{"formula": "InGaAlP3", "sg": "Cm", "xc": "PBE", "remark": "doubtful", "average electron effective mass [mₑ]": 0.36}